rev-vdW-DF2//r2SCAN+rVV10 gives the reaction Ag* + PMe3(g) → Ag(PMe3)* at a top Ag atom (originally bonded to 4 Cl) on AgCl(100) (1.81 nm² surface cell) (remark: not checked against measurements; the whole slab distorted, so it may not be the real surface) an energy change on ligand uptake of -1.32 eV. rev-vdW-DF2//r2SCAN+rVV10 predicts that the reaction Ti(CF3COO)2* + CF3COOH(g) → Ti(CF3COO)3* + H* (on O) at a top Ti atom (originally bonded to 5 O) on pristine anatase TiO2(101) (1.55 nm² surface cell) (remark: not checked against measurements; a state may be metastable) has an energy change on ligand uptake of -0.85 eV. r2SCAN+rVV10 predicts that the reaction Pd* + NMe3(g) → Pd(NMe3)* at a top Pd atom (originally bonded to 4 Cl) on alpha-PdCl2(110) (1.55 nm² surface cell) (remark: not checked against measurements; a state may be metastable) has an energy change on ligand uptake of -0.50 eV. HSE06-D3(BJ)//r2SCAN+rVV10 gives the reaction Hf(THF)* + THF(g) → Hf(THF)2* at a top Hf atom (originally bonded to 6 F) on HfF4(100) (1.52 nm² surface cell) (remark: not checked against measurements) an energy change on ligand uptake of -0.84 eV. RPBE//r2SCAN+rVV10 predicts that the reaction Ga(Me2amd)2* + F* + H(Me2amd)(g) → Ga(Me2amd)3* + HF(g) (Me2amd = N,N'-dimethylacetamidinate) at a top Ga atom (originally bonded to 5 F) on amorphous GaF3 (1.39 nm² cell) (remark: not checked against measurements; a state may be metastable; crowded by its periodic images; one site of one small amorphous model) has an energy change on ligand uptake of 0.55 eV. r2SCAN+rVV10 gives the reaction Zr* + F* + SiH4(g) → ZrH* + SiH3F(g) at a top Zr atom (originally bonded to 6 F; already out on the surface, 6.4 Å from its lattice site) on fluorinated (-111) surface of monoclinic ZrO2 with 18.0 F atoms per nm² (after surface restructuring, in a cell of 1.33 nm²) (remark: not checked against measurements; includes a rearrangement of the surface; the surface has many rebuilt forms, and lower ones may exist; the surface is metastable, as it has a lower form) an energy change on ligand uptake of 0.89 eV. HSE06-D3(BJ)//r2SCAN+rVV10 gives the reaction Cd* + F* + H2(g) → CdH* + HF(g) at a top Cd atom (originally bonded to 7 F) on CdF2(111) (1.50 nm² cell) (remark: not checked against measurements; a state may be metastable) an energy change on ligand uptake of 1.22 eV. rev-vdW-DF2//r2SCAN+rVV10 gives the reaction Sc(py)* + pyridine(g) → Sc(py)2* (py = pyridine) at a top Sc atom (originally bonded to 6 F) on ScF3 (100) facet at its site of sixfold coordination (1.62 nm² surface cell) (remark: not checked against measurements; a state may be metastable) an energy change on ligand uptake of -1.04 eV. r2SCAN+rVV10 predicts that the reaction Zn* + F* + SiBr4(g) → ZnBr* + SiFBr3(g) at the added Zn atom (originally bonded to 5 F) on ZnF2(110) + 1 ZnF2 unit (1.65 nm² surface cell) (remark: not checked against measurements) has an energy change on ligand uptake of -1.11 eV. ωB97M-V//r2SCAN+rVV10 predicts that the reaction Mg(CH3COO)* + F* + CH3COOH(g) → Mg(CH3COO)2* + HF(g) at a top Mg atom (originally bonded to 5 F) on MgF2(110) (1.58 nm² surface cell) (remark: not checked against measurements; a state may be metastable) has an energy change on ligand uptake of 0.04 eV. r2SCAN+rVV10 gives the reaction GaBr2* + F* + SiBr4(g) → GaBr3* + SiFBr3(g) at a top Ga atom (originally bonded to 3 N and 3 F) on GaN(0001) with three F for every four top Ga atoms (1.40 nm² surface cell) (remark: not checked against measurements; a state may be metastable; the polar slab has an unscreened field) an energy change on ligand uptake of -1.04 eV. RPBE//r2SCAN+rVV10 predicts that the reaction Zr(NMe2)* + F* + HNMe2(g) → Zr(NMe2)2* + HF(g) at a top Zr atom (originally bonded to 6 F) on non-crystalline ZrF4 (1.39 nm² surface cell) (remark: not checked against measurements; a state may be metastable; one site of one small amorphous model) has an energy change on ligand uptake of 1.96 eV. HSE06-D3(BJ)//r2SCAN+rVV10 predicts that the reaction Cr* + F* + SiCl4(g) → CrCl* + SiFCl3(g) at a top Cr atom (originally bonded to 5 F) on CrF3(01-12) at its fivefold site (1.27 nm² cell) (remark: not checked against measurements; a state may be metastable) has an energy change on ligand uptake of -0.61 eV. HSE06-D3(BJ)//r2SCAN+rVV10 gives the reaction Al(dmae)* + F* + Hdmae(g) → Al(dmae)2* + HF(g) (dmae = 2-dimethylaminoethoxide) at a top Al atom (originally bonded to 5 F) on alpha-AlF3 (01-12), 5-fold coordinated site (1.92 nm² surface cell) (remark: not checked against measurements; a state may be metastable) an energy change on ligand uptake of -0.30 eV. rev-vdW-DF2//r2SCAN+rVV10 predicts that the reaction FeCl* + F* + SiCl4(g) → FeCl2* + SiFCl3(g) at a top Fe atom (originally bonded to 5 F) on FeF3(01-12) at its fivefold site (1.33 nm² cell) (remark: not checked against measurements; a state may be metastable) has an energy change on ligand uptake of -0.29 eV. HSE06-D3(BJ)//r2SCAN+rVV10 gives the reaction Y* + F* + CH3OH(g) → Y(OCH3)* + HF(g) at a top Y atom (originally bonded to 3 O and 3 F) on bixbyite-structure Y2O3(111) fluorinated to 3.1 F per nm² (1.94 nm² surface cell) (remark: not checked against measurements) an energy change on ligand uptake of 0.47 eV. rev-vdW-DF2//r2SCAN+rVV10 gives the reaction Hf(C2H5)3* + F* + C2H6(g) → Hf(C2H5)4* + HF(g) at a top Hf atom (originally bonded to 6 F) on non-crystalline HfF4 (1.39 nm² surface cell) (remark: not checked against measurements; one site of one small amorphous model) an energy change on ligand uptake of 3.36 eV. HSE06-D3(BJ)//r2SCAN+rVV10 predicts that the reaction Cu* + NH3(g) → Cu(NH3)* at a top Cu atom (originally bonded to 3 Br) on CuBr(110) (1.78 nm² cell) (remark: not checked against measurements; the whole slab distorted, so it may not be the real surface) has an energy change on ligand uptake of -0.91 eV. rev-vdW-DF2//r2SCAN+rVV10 gives the reaction Cu(NH2)* + Cl* + NH3(g) → Cu(NH2)2* + HCl(g) at a top Cu atom (originally bonded to 4 Cl) on CuCl2(001) (1.67 nm² surface cell) (remark: not checked against measurements; a lower magnetic state may exist; another spin state is close in energy; its electronic state is in doubt) an energy change on ligand uptake of 0.37 eV. HSE06-D3(BJ)//r2SCAN+rVV10 gives the reaction Hf(acac)2* + F* + Hacac(g) → Hf(acac)3* + HF(g) at a top Hf atom (originally bonded to 6 F) on non-crystalline HfOF2 (1.39 nm² surface cell) (remark: not checked against measurements; a state may be metastable; crowded by its periodic images; one site of one small amorphous model) an energy change on ligand uptake of -0.16 eV. r2SCAN+rVV10 predicts that the reaction Ga(acnac)2* + F* + Hacnac(g) → Ga(acnac)3* + HF(g) (acnac = 4-iminopent-2-en-2-olate) at a top Ga atom (originally bonded to 3 F and 2 O) on fluorinated β-phase Ga2O3(010) with 11.6 F per square nanometre (1.37 nm² surface cell) (remark: not checked against measurements; a state may be metastable; the surface is metastable, as it has a lower form) has an energy change on ligand uptake of -0.28 eV. ωB97M-V//r2SCAN+rVV10 gives the reaction Al(OiPr)2* + F* + iPrOH(g) → Al(OiPr)3* + HF(g) at a top Al atom (originally bonded to 3 O and 3 F) on fluorinated α-Al2O3(0001), with 15.3 F per nm² (1.37 nm² cell) (remark: not checked against measurements; a state may be metastable) an energy change on ligand uptake of 1.41 eV. rev-vdW-DF2//r2SCAN+rVV10 predicts that the reaction Fe(NH3)* + NH3(g) → Fe(NH3)2* at a top Fe atom (originally bonded to 5 Cl) on FeCl2(10-14) (1.50 nm² surface cell) (remark: not checked against measurements; its electronic state is in doubt) has an energy change on ligand uptake of -0.77 eV. HSE06-D3(BJ)//r2SCAN+rVV10 gives the reaction Si(dmae)* + Hdmae(g) → Si(dmae)2* + H* (on O) (dmae = 2-dimethylaminoethoxide) at a top Si atom (originally bonded to 4 O) on amorphous SiO2 with 1.4 free OH per nm² (1.45 nm² cell) (remark: not checked against measurements; a state may be metastable; another Si also takes a fifth neighbour, which the equation doesn't show; one patch of a glass that a learned potential made; the site is in a strained three-membered ring; the surface is metastable, as it has a lower form) an energy change on ligand uptake of -0.99 eV. r2SCAN+rVV10 predicts that the reaction Li* + F* + CH3COOH(g) → Li(CH3COO)* + HF(g) at a top Li atom (originally bonded to 5 F) on LiF(100) (1.18 nm² surface cell) (remark: not checked against measurements) has an energy change on ligand uptake of 0.58 eV.